{"compound": "Tl₃PuSb₂Te₆", "space_group": "C2/m, No. 12", "method": "r²SCAN+rVV10", "Sb–Te nearest-neighbor distance [Å]": 3.06, "Pu–Te nearest-neighbor distance [Å]": 3.13, "Tl–Te nearest-neighbor distance [Å]": 3.39}
{"compound": "KTi₃Si₂O(PO₄)₆", "space_group": "P3̄1c, No. 163", "method": "r²SCAN+U", "magnetization M [Bohr magnetons per atom]": 0.0}
{"compound": "Gd₅Y₁₁O₂₄", "space_group": "P1, No. 1", "method": "r2SCAN meta-GGA", "net magnetization [T]": 0.13}
{"compound": "Ba2Tb2Cu2Ti2O11", "space_group": "P4/mmm", "method": "r²SCAN+U", "V_zz at the Ba nucleus [×10²¹ V/m²]": 6.21, "(V_xx − V_yy)/V_zz at the Ba site": 0.00, "modulus of the barium nuclear quadrupole coupling e²Qq/h [MHz]": 35.4, "frequency of the uppermost Ba NQR line [MHz]": 17.7, "V_zz at the Cu nucleus [×10²¹ V/m²]": -9.88, "(V_xx − V_yy)/V_zz at the Cu site": 0.00}
{"compound": "ScAu₃", "space_group": "Pmmn, No. 59", "method": "r2SCAN meta-GGA", "Sc 3d PDOS at E_F (states/eV/Sc atom)": 0.67, "Au 5d PDOS at E_F (states/eV/Au atom)": 0.064}
{"compound": "Pb₃Po₂Br₂", "space_group": "C2/m, No. 12", "method": "r²SCAN+rVV10", "mean atoms-in-molecules (AIM) charge on Pb [e]": 0.81, "mean atoms-in-molecules (AIM) charge on Po [e]": -0.57, "mean atoms-in-molecules (AIM) charge on Br [e]": -0.64}
{"compound": "KCo₂Se₂", "space_group": "I4/mmm, No. 139", "method": "r2SCAN meta-GGA", "average Bader volume of K [Å³]": 20.5, "average Bader volume of Co [Å³]": 12.8, "average Bader volume of Se [Å³]": 29.2}
{"compound": "Pd₇SnAs₂Te₂", "space_group": "I4/mmm, No. 139", "method": "r2SCAN meta-GGA", "Te 5p PDOS at E_F (states/eV/Te atom)": 0.49}